Relaxed structures from a DFT study of perovskite CaTiO3 with 1 Na for Ca and 1 F for O in 8 formula units; lowest arrangement found, stress-free

They can include metastable forms, forms that only their symmetry keeps from distorting, and reference structures, such as a clean host or a free molecule. Many lattices were held, and may come from another functional. Learned potentials proposed many of the starting structures, and made any amorphous part.

A crystal, started in the perovskite structure (7 Ca, 1 F, 1 Na, 23 O and 8 Ti atoms), loosely relaxed in PBEsol with the lattice free:
40
Lattice="7.6636 0.0074 -0.0655 0.0074 7.5813 0.0061 -0.0655 0.0061 7.6057" pbc="T T T"
Ca 3.622 7.526 0.187
Ca 7.548 7.573 0.15
O 5.546 0.02 1.48
O 3.849 2.179 1.52
O 1.631 3.796 1.639
O 3.856 5.437 1.563
Ti 5.686 1.902 1.85
Ti 1.858 5.672 1.942
Ti 5.728 5.664 1.86
Ti 1.839 1.896 1.976
O 2.266 0.013 2.073
O 0.012 1.572 2.188
O 5.928 3.803 2.156
O 0.018 6.017 2.172
Ca 3.93 3.809 3.557
Na 0.089 3.835 3.667
O 5.413 1.611 3.763
O 2.285 2.153 3.791
O 2.283 5.45 3.783
O 5.448 6.017 3.754
Ca 7.392 7.555 3.841
Ca 3.648 7.541 3.929
O 1.615 0.036 5.293
F -0.038 2.266 5.332
O -0.022 5.41 5.422
O 5.298 3.795 5.456
Ti 1.97 1.898 5.746
Ti 5.599 1.872 5.699
Ti 1.782 5.71 5.678
Ti 5.648 5.685 5.672
O 6.125 0.055 5.851
O 3.793 1.541 6.038
O 2.106 3.777 6.03
O 3.825 6.044 5.983
O 1.508 1.609 7.537
O 6.055 2.224 7.513
Ca 0.087 3.832 7.473
Ca 3.925 3.861 7.498
O 6.025 5.41 7.545
O 1.583 5.989 7.575

A crystal, started in the perovskite structure (7 Ca, 1 F, 1 Na, 23 O and 8 Ti atoms), loosely relaxed in PBEsol with the lattice free:
40
Lattice="7.595 -0.0083 -0.0677 -0.0083 7.5786 -0.0068 -0.0678 -0.0068 7.678" pbc="T T T"
O 2.246 6.026 -0.01
Ca 7.372 3.743 0.076
Ca 3.681 3.71 0.213
O 1.675 3.794 1.53
O -0.007 1.564 1.604
O 0.016 5.969 1.588
O 5.374 7.544 1.7
Ti 1.887 5.738 1.785
Ti 5.657 1.846 1.918
Ti 5.657 5.651 1.945
Ti 1.834 1.918 1.984
O 6.059 3.76 2.078
O 3.777 2.177 2.183
O 3.763 5.341 2.229
O 2.073 7.529 2.366
Ca 0.041 0.019 3.677
Ca 3.96 7.559 3.707
O 5.968 1.602 3.779
O 1.532 2.217 3.806
F 1.48 5.279 3.815
O 5.996 5.919 3.774
Ca 3.579 3.727 3.988
Ca 7.343 3.71 4.034
O 3.71 5.881 5.299
O 3.732 1.629 5.35
O 5.428 3.757 5.356
O 1.475 7.531 5.486
Ti 1.846 1.843 5.846
Ti 5.581 1.855 5.777
Ti 5.563 5.646 5.791
Ti 1.853 5.68 5.886
O 7.535 2.15 5.991
O 2.195 3.787 5.981
O 5.839 7.54 5.995
O -0.029 5.363 6.077
Ca 0.024 0.018 7.551
Na 3.884 0.045 7.566
O 5.353 2.179 7.623
O 5.332 5.313 7.613
O 2.1 1.584 7.654

A crystal, started in the perovskite structure (Ca7NaTi8O23F), relaxed in PBEsol with the lattice free:
{"group": "Pm", "cell": {"a": 7.592, "b": 7.62, "c": 7.639, "beta": 91.04}, "sites": [["Ca", "1a", 0.0234, 0, 0.9782], ["Ca", "1a", 0.0342, 0, 0.4791], ["Ca", "1a", 0.5301, 0, 0.9907], ["Ca", "1b", 0.4769, 0.5, 0.0219], ["Ca", "1b", 0.4814, 0.5, 0.5256], ["Ca", "1b", 0.9872, 0.5, 0.5081], ["Ca", "1b", 0.996, 0.5, 0.0432], ["F", "1a", 0.6949, 0, 0.714], ["Na", "1a", 0.5115, 0, 0.481], ["O", "1a", 0.2095, 0, 0.2176], ["O", "1a", 0.2849, 0, 0.7976], ["O", "1a", 0.7803, 0, 0.2952], ["O", "1b", 0.2227, 0.5, 0.7014], ["O", "1b", 0.2945, 0.5, 0.2758], ["O", "1b", 0.7282, 0.5, 0.1962], ["O", "1b", 0.8164, 0.5, 0.7871], ["O", "2c", 0.0025, 0.2873, 0.2841], ["O", "2c", 0.2121, 0.2894, 0.9947], ["O", "2c", 0.2887, 0.2151, 0.4971], ["O", "2c", 0.5033, 0.2195, 0.2], ["O", "2c", 0.507, 0.2941, 0.7852], ["O", "2c", 0.7187, 0.3003, 0.4995], ["O", "2c", 0.7906, 0.2021, 0.992], ["O", "2c", 0.9995, 0.202, 0.7061], ["Ti", "2c", 0.2549, 0.2503, 0.7556], ["Ti", "2c", 0.2604, 0.2464, 0.2567], ["Ti", "2c", 0.7512, 0.2503, 0.2624], ["Ti", "2c", 0.7611, 0.2628, 0.7589]]}

A crystal, started in the perovskite structure (Ca7NaTi8O23F), relaxed in r2SCAN+rVV10 with the lattice free:
{"group": "Pm", "cell": {"a": 7.601, "b": 7.629, "c": 7.636, "beta": 90.92}, "sites": [["Ca", "1a", 0.0229, 0, 0.9794], ["Ca", "1a", 0.033, 0, 0.4794], ["Ca", "1a", 0.5287, 0, 0.9908], ["Ca", "1b", 0.4774, 0.5, 0.0212], ["Ca", "1b", 0.4821, 0.5, 0.5241], ["Ca", "1b", 0.9882, 0.5, 0.5076], ["Ca", "1b", 0.9966, 0.5, 0.0414], ["F", "1a", 0.6954, 0, 0.7129], ["Na", "1a", 0.5121, 0, 0.481], ["O", "1a", 0.2115, 0, 0.2177], ["O", "1a", 0.2847, 0, 0.797], ["O", "1a", 0.7794, 0, 0.2952], ["O", "1b", 0.2231, 0.5, 0.7025], ["O", "1b", 0.2927, 0.5, 0.2764], ["O", "1b", 0.7289, 0.5, 0.1975], ["O", "1b", 0.8148, 0.5, 0.7867], ["O", "2c", 0.0027, 0.2855, 0.2845], ["O", "2c", 0.2127, 0.2885, 0.9949], ["O", "2c", 0.2899, 0.2147, 0.4975], ["O", "2c", 0.5033, 0.2203, 0.2011], ["O", "2c", 0.5071, 0.2932, 0.7859], ["O", "2c", 0.7185, 0.299, 0.4996], ["O", "2c", 0.7902, 0.2024, 0.9921], ["O", "2c", 0.9995, 0.2029, 0.7065], ["Ti", "2c", 0.255, 0.2498, 0.7548], ["Ti", "2c", 0.2603, 0.2463, 0.2565], ["Ti", "2c", 0.751, 0.2499, 0.2618], ["Ti", "2c", 0.7603, 0.2626, 0.7582]]}

A crystal, started in the perovskite structure (Ca7NaTi8O23F), relaxed in LDA with the lattice free:
{"group": "Pm", "cell": {"a": 7.524, "b": 7.543, "c": 7.544, "beta": 91.16}, "sites": [["Ca", "1a", 0.0242, 0, 0.9753], ["Ca", "1a", 0.0352, 0, 0.4774], ["Ca", "1a", 0.5322, 0, 0.9886], ["Ca", "1b", 0.4745, 0.5, 0.0219], ["Ca", "1b", 0.4811, 0.5, 0.5261], ["Ca", "1b", 0.9848, 0.5, 0.509], ["Ca", "1b", 0.9951, 0.5, 0.0434], ["F", "1a", 0.693, 0, 0.7137], ["Na", "1a", 0.5127, 0, 0.478], ["O", "1a", 0.2077, 0, 0.2172], ["O", "1a", 0.2861, 0, 0.8007], ["O", "1a", 0.7802, 0, 0.2982], ["O", "1b", 0.2225, 0.5, 0.7008], ["O", "1b", 0.296, 0.5, 0.2779], ["O", "1b", 0.7274, 0.5, 0.1953], ["O", "1b", 0.8184, 0.5, 0.7877], ["O", "2c", 0, 0.2002, 0.706], ["O", "2c", 0.0029, 0.2882, 0.2864], ["O", "2c", 0.2112, 0.2908, 0.9962], ["O", "2c", 0.2909, 0.2129, 0.4986], ["O", "2c", 0.5033, 0.2183, 0.1991], ["O", "2c", 0.5075, 0.2947, 0.7874], ["O", "2c", 0.718, 0.3016, 0.5008], ["O", "2c", 0.7921, 0.2007, 0.9939], ["Ti", "2c", 0.2544, 0.2494, 0.753], ["Ti", "2c", 0.2595, 0.2467, 0.2544], ["Ti", "2c", 0.7511, 0.2498, 0.26], ["Ti", "2c", 0.7599, 0.2628, 0.7573]]}
